DFT results

## gas-phase reaction InMe2(OCH2CF3) → InMe2 + OCH2CF3
CCSD(T)//PBE0-D3(BJ) results
remark: not checked against measurements
enthalpy of bond dissociation at 298 K: 370.1 kJ/mol